At the SOGGA11 level, Ag4ScZr3 (space group I4mm, tetragonal) shows an E_f of -0.2 eV per atom. At the SG4 level, WTiSi2C4 (space group P3m1) shows an E_f of 0.1 eV per atom. At the RPA@r2SCAN level, VPd (space group P4/mmm) shows an E_f of -0.3 eV per atom. At the GGA-PBEsol level, As3Mg4Rb (space group P4/mmm, tetragonal) shows an E_f of -0.6 eV per atom. At the HSE level, W2Mo3N5 (space group P-6m2) (remark: doubtful: it includes the strain energy of another functional's geometry) shows an E_f of -0.2 eV per atom. At the SCAN level, ordered Ga0.2Al0.8N (space group Imm2, orthorhombic) (remark: doubtful: it includes the strain energy of another functional's geometry) shows an E_f of -1.5 eV per atom. At the BEEF-vdW level, Heusler ScPd2In (space group Fm-3m) shows an E_f of -0.8 eV per atom. At the r2SCAN+rVV10 level, NaMgBi (space group R-3m) (remark: doubtful: it includes the strain energy of another functional's geometry) shows an E_f of -0.5 eV per atom.